Simulation summary

At the Boltzmann equation in the hybrid HSE06 level, Mg6TiO8 (space group Fm-3m) shows a relative coherence contribution to the lattice thermal conductivity at 600 K (BTE, HSE06) of 17.78 %, a κ_ph anisotropy ratio (max/min, 600 K, HSE06-BTE) of 1.00, a κ_L along the lowest-κ direction at 600 K (HSE06, BTE) of 5.71 W/(m·K), an average phonon broadening relative to mode frequency at 600 K from the BTE with the HSE06 hybrid functional of 3.95 % and a Tr(κ_ph)/3 at 600 K at the HSE06 level of 5.71 W/(m·K).